Formula & Case & Method & Remark & Adsorption energy (negative if bound) [eV] \\
\hline
NH$_{3}$(ads) on a-SiO$_{2}$, Si-CH$_{3}$ site density 4.1 /nm² & adsorbed without dissociation, 0.69/nm² & CCSD(T)-corrected RPA+rSE//r2SCAN+rVV10 & not checked against measurements; one small patch, and a learned potential made the glass & -0.33 \\